Calculated properties

1. AlCoLa (001) (space group P21/c), 10.1 Å film: SCAN+rVV10 DOS near EF (about ±0.2 eV) 0.653 states/eV per atom
2. Al3CuAu2Hf3 (10-10) (space group P-62m), 5.8 Å film: optPBE-vdW DOS near EF (about ±0.2 eV) 0.907 states/eV per atom